First-principles data

Compound	Symmetry	Method	Result
Hf₃NbZn₄	No. 123	DFT-r2SCAN	abs(m_spin) on Nb (SOC) 0.33 μ_B
PbYPuO₆	No. 163	r2SCAN+U	abs(m_spin) on Pu (SOC) 1.14 μ_B
MnAuInTe₃	No. 63	r2SCAN+rVV10	abs(m_spin) on Mn (SOC) 4.07 μ_B; total spin mag. moment incl. SO coupling 3.95 μB per formula unit
Ni3PtCu	C2/m	DFT-r2SCAN	abs(m_spin) on Ni (SOC) 0.71 μ_B; abs(m_spin) on Pt (SOC) 0.25 μ_B; total spin mag. moment incl. SO coupling 2.19 μB per formula unit
Pu₃CSb	No. 221	DFT-r2SCAN	abs(m_spin) on Pu (SOC) 4.41 μ_B; abs(m_spin) on C (SOC) 0.41 μ_B; abs(m_spin) on Sb (SOC) 0.16 μ_B; total spin mag. moment incl. SO coupling 16.15 μB per formula unit
Sc₃ZrSn₂	No. 65	DFT-r2SCAN	abs(m_spin) on Zr (SOC) 0.68 μ_B; total spin mag. moment incl. SO coupling 2.15 μB per formula unit
Rb₅Np₂Cl₁₂	No. 2	r2SCAN+U	abs(m_spin) on Np (SOC) 3.16 μ_B; total spin mag. moment incl. SO coupling 6.74 μB per formula unit
TaFeRhAl	No. 216	DFT-r2SCAN	abs(m_spin) on Fe (SOC) 1.81 μ_B
AgMn₂GeTe₄	No. 121	r2SCAN+rVV10	abs(m_spin) on Mn (SOC) 4.31 μ_B; total spin mag. moment incl. SO coupling 9.02 μB per formula unit
Ta₄CrMn	No. 123	DFT-r2SCAN	abs(m_spin) on Cr (SOC) 0.39 μ_B; total spin mag. moment incl. SO coupling 0.28 μB per formula unit
LiCrW₂O₈	No. 15	r2SCAN+U	abs(m_spin) on Cr (SOC) 2.40 μ_B
YCrSbO₆	No. 163	r2SCAN+U	abs(m_spin) on Cr (SOC) 1.74 μ_B; total spin mag. moment incl. SO coupling 2.00 μB per formula unit
EuPt₂H₆	No. 123	DFT-r2SCAN	abs(m_spin) on Eu (SOC) 6.58 μ_B
Hf₂VCr₃	No. 166	DFT-r2SCAN	abs(m_spin) on V (SOC) 0.68 μ_B
TaFeCoSn	No. 216	DFT-r2SCAN	abs(m_spin) on Ta (SOC) 0.18 μ_B; abs(m_spin) on Fe (SOC) 1.32 μ_B; abs(m_spin) on Co (SOC) 1.16 μ_B; total spin mag. moment incl. SO coupling 2.01 μB per formula unit
CsFe₂SnCl₈	No. 12	r2SCAN+U+rVV10	abs(m_spin) on Fe (SOC) 3.69 μ_B; total spin mag. moment incl. SO coupling 9.00 μB per formula unit
BiCu3Cr4O12	Im-3	r2SCAN+U	abs(m_spin) on Cu (SOC) 0.65 μ_B; abs(m_spin) on Cr (SOC) 2.00 μ_B; total spin mag. moment incl. SO coupling 6.00 μB per formula unit
Ba₂CuTeO₆	No. 2	DFT-r2SCAN	abs(m_spin) on Cu (SOC) 0.64 μ_B
Co2Ta9Se6	P-62m	DFT-r2SCAN	abs(m_spin) on Co (SOC) 0.85 μ_B
CsUSe₂	No. 194	r2SCAN+rVV10	abs(m_spin) on U (SOC) 2.52 μ_B; total spin mag. moment incl. SO coupling 2.89 μB per formula unit
NiPtTaO₆	No. 102	r2SCAN+U	abs(m_spin) on Ni (SOC) 1.72 μ_B; abs(m_spin) on Pt (SOC) 0.21 μ_B; abs(m_spin) on O (SOC) 0.11 μ_B; total spin mag. moment incl. SO coupling 2.71 μB per formula unit
Rb₃Ba₂PuO₆	No. 12	r2SCAN+U	abs(m_spin) on Pu (SOC) 2.65 μ_B; total spin mag. moment incl. SO coupling 2.84 μB per formula unit
KUPuCl₆	No. 163	r2SCAN+U	abs(m_spin) on U (SOC) 2.65 μ_B; abs(m_spin) on Pu (SOC) 5.27 μ_B; total spin mag. moment incl. SO coupling 8.76 μB per formula unit
Np2O4F	C2/m	r2SCAN+U	abs(m_spin) on Np (SOC) 2.15 μ_B